Simulation summary

Formula	Symmetry	Case	Theory	Remark	Substitution energy [eV]
hexagonal Ga2S3	P61	As substituting for S (site 1 of 3), 1 in 18	r2SCAN+D4	doubtful: it includes the strain energy of another functional's geometry	2.06